Simulation summary

We ran rMGGAC on CGeSi₄ [P3m1] and found that its density of states within about 0.2 eV of the Fermi level is 0.048 states/eV per atom.